Calculations on thermal ALD of CoSi on Co/Si-terminated CoSi(100) from Co2(CO)8, then SiCl4, then H2 (doses: 10 Pa for 2 s then 100 Pa for 10 s then 100 Pa for 10 s, with 5 s purges) with a mean-field microkinetic model on optB88-vdW//rev-vdW-DF2 (worse than guessing on published processes) (remark: this model missed its lab check; growth from the precursor alone may be false; the model has no sink for the precursor's carbon, so any that stays limits growth; self-limited growth, off the film's composition, with solid SiO2 favoured) yield a net Co atom uptake per ALD cycle at 100 °C of 2.9 atoms/nm² and a net Si atom uptake per ALD cycle at 100 °C of 0.00 atoms/nm².